DFT results

Crystal	Symmetry	Case	Method	Remark	Result
TaVNb2O10	Pm	-	MACE-MPA-0+D3(BJ) (machine-learned potential)	doubtful: it relaxed to a cell whose proportions differ from the given one's by over 8%	V/N 16.1 Å^3/atom
BiSb3Se2Te4	#8	isolated sheet, 2 layers	PET-OMat-S+D3(BJ) (machine-learned potential)	-	cleavage energy 0.40 J/m^2